Calculated properties

When Nb4SnC2P in P-6m2 is calculated with SevenNet-l3i5 (machine-learned potential), the elastic constant C44 is 58.37 GPa, the Poisson's ratio (Hill average) is 0.342, the longitudinal speed of sound in a polycrystal is 5.758 km/s, the transverse speed of sound in a polycrystal is 2.823 km/s and the elastic Debye temperature is 382.9 K.
When a neutral nitrogen-site vacancy in Zr<sub>3</sub>N<sub>2</sub> in No. 71 (35-site supercell) is calculated with GGA-PBEsol, the density of states within about 0.4 eV of the Fermi level is 0.483 states/eV per atom.
When IrRh<sub>2</sub>Ni<sub>5</sub> in No. 139 is calculated with r²SCAN, the density of states within about 0.4 eV of the Fermi level is 1.208 states/eV per atom, the spin polarisation near the Fermi level is -42.62 % and the largest spin moment on one atom is 0.960 μB.
When HfZrCoAs in No. 11 is calculated with GGA-PBEsol (remark: without LO-TO splitting), the top optical phonon is 252 cm-1.